harmonic transition-state theory on r²SCAN+rVV10//rev-vdW-DF2 run on decomposition of adsorbed cyclo[CH2CH2CH2CH2CH2CH2] to adsorbed cyclo[CH2CH2CH2CH2CH2CH] and adsorbed H on Si-terminated tetragonal MoSi2(112) (remark: the same calculation in rev-vdW-DF2 missed its lab check on barriers) finished: log10(k_f/s⁻¹) at 200 °C = -0.5, log10(k_f/s⁻¹) at 300 °C = 1.7, log10(k_f/s⁻¹) at 400 °C = 3.3, log10(k_rev/s⁻¹) at 300 °C, per site at unit coverages = -5.8, reactive sticking coefficient at 300 °C (log10) = -9.9
r²SCAN+rVV10 run on non-crystalline SiCN hydrogenated to 39 at.% H (cell formula Si36N22C28H54), reaction Si-CH3 + HF → Si-F + CH4 of one molecule with one Si-CH3 bond, reactant complex at a single typical site: bond length 1.87 Å, Si under attack with 2 N and 2 C neighbors, departing C with 3 H and 1 Si neighbors at 107°, 111° and 115° to the bond (remark: the glass is a bond-switching model) finished: Si–C distance for the scissile bond (attacked to departing atom) = 1.87 angstrom, d(Si–F) between the attacked atom and the F from the molecule = 3.09 angstrom, separation between the incoming molecule's F and the transferred H = 1.01 angstrom, distance between the leaving C and the transferred H = 2.51 angstrom
ωB97X-D3(BJ) run on gaseous Ga(C5Me5)Me, name: methyl(pentamethylcyclopentadienyl)gallium finished: ZPE = 7.009 eV
PBE0-D3(BJ)//ωB97X-D3(BJ) run on the gas-phase ion-pair formation e⁻ + OEt → HCHO⁺ + CH3⁻ + e⁻, parent molecule: ethoxyl radical (remark: not checked against measurements; a structure keeps a stray imaginary mode) finished: reaction threshold energy from thermochemistry at 0 K = 11.50 eV
HSE06 run on polar o-Hf0.5Zr0.5O2 with 18.8% of the cations replaced by Bi and 4.69% of the O sites left vacant as compensation, zero external stress, one Hf13Zr13Bi6O61 SQS supercell, one domain, index 1 for the long axis and 3 for the polar axis, pointing along P relative to fluorite (remark: not checked against measurements; uncertain, as one strain is very soft) finished: piezoelectric strain coefficient d33 = 1.4 pm/V, piezoelectric strain coefficient d31 = -1.1 pm/V, piezoelectric strain coefficient d32 = -5.5 pm/V, piezoelectric strain coefficient d15 = -1.1 pm/V, piezoelectric strain coefficient d24 = 7.8 pm/V
B2GP-PLYP-D3(BJ)//ωB97X-D3(BJ) run on the gas-phase dissociative electron attachment e⁻ + B(OEt) → B⁻ + OEt (remark: not checked against measurements; a structure keeps a stray imaginary mode) finished: reaction threshold energy from thermochemistry at 0 K = 5.99 eV
HSE06 on r²SCAN geometries run on BN (space group F-43m), glide on (111) with slip vector 1/2[1-10], slip between the widely spaced atomic planes (shuffle) (remark: not checked against measurements) finished: unstable stacking fault energy γ_usf with in-plane relaxation also allowed = 7268 mJ/m²
HSE06 run on isolated chromium adatom on an unsupported 2H-MoS2 monolayer (remark: a hybrid suits the metal reservoir poorly; not checked against measurements) finished: formation enthalpy of the neutral defect with respect to bcc Cr = 2.01 eV
HSE06 on r²SCAN geometries run on amorphous multicomponent oxide with In, Ga and Zn cations in a mole ratio of 1:2:1, O atom (bonded to 2 In and 2 Zn; 3.38 Å from the defect) at an O vacancy holding one H (charge -1; as H on metal; the missing O was bonded to 1 In, 2 Ga and 1 Zn; nearest metals Ga at 1.8 Å, In at 2.0 Å, In at 2.2 Å, Zn at 2.5 Å and In at 3.2 Å) (remark: such values missed their lab check; a learned potential made the glass; the structure isn't a minimum in HSE06; metals trap two of the electrons, and in HSE06 such forms are almost never as stable as charge +1; the sign means little, as η is near 1) finished: nuclear quadrupole coupling constant C_Q of ¹⁷O = -1.96 MHz
PBEsol + Landauer transport run on Al (fcc) GB Σ9 (11 11 -1)/(-1-11) (asymmetric tilt about [1-10]) (remark: the same calculation in r2SCAN missed its lab check) finished: specific resistance = 0.374 fΩ m², mean reflection coefficient for electrons arriving from the (11 11 -1) grain = 35.0 %, mean reflection coefficient for electrons arriving from the (-1-11) grain = 35.7 %, ballistic Landauer conductance per unit area = 0.9452 ×10¹⁵ S/m²
r²SCAN+rVV10 run on isolated slab with 8 metal-atom layers built from bulk ferroelectric Pca21 Hf0.5Zr0.5O2 in the (101) orientation, polar axis c, Hf and Zr in alternate planes, at -3% biaxial strain, with 1 × (OH⁻ added on the positive face and H⁺ added on the negative face) per 35 Å² cell (remark: not checked against measurements) finished: polar displacement at the film center normalized to the bulk value (along the bulk polar direction) = 110 %, abs. IP polar displacement, cations vs. anions, film center = 0.241 angstrom, out-of-plane cation displacement relative to the anions at the slab centre (towards the positive face) = 0.243 angstrom
optB88-vdW//r²SCAN+rVV10 run on (3 NH2 + 1 NH3) per 4 top Al atoms on AlN(0001), reaction N-H* + Ru(dmpd)2 → N-Ru(dmpd)* + Hdmpd (Ru(dmpd)2 = bis(2,4-dimethylpentadienyl)ruthenium), lateral cell area: 1.00 nm² (remark: not checked against measurements; the polar slab has an unscreened field) finished: energy of the adsorbed products relative to the separated reactants = 1.16 eV, reaction energy to the fully separated products, referenced to the separated reactants = 2.69 eV, ΔE, separated reactants → separated products, annealed surface = -0.12 eV, by-product desorption energy = 1.53 eV